Calculated properties

F2 adsorbed on the clean Pd(111) surface, coverage 0.95 per nm², reacted: split into 2 × F (on Pd), 1 F-F bond opened
functional: r2SCAN+rVV10
shortest bond from adsorbate F to surface Pd: 2.21 Å